Simulation summary

Cl8SnZr (No. 3) | PET-OMAD-S+D3(BJ) (machine-learned potential) | enthalpy of formation: -1.47 eV atom⁻¹
NaTlCl3 (Fm-3m) | r²SCAN | enthalpy of formation: -1.21 eV atom⁻¹
CoDy2RhZn2 (No. 62) | GGA-PBE | enthalpy of formation: -0.50 eV atom⁻¹
Fe5Co2PdNi2 (P4/mmm) | GGA-PBE (remark: doubtful: it includes the strain energy of another functional's geometry) | enthalpy of formation: 0.02 eV atom⁻¹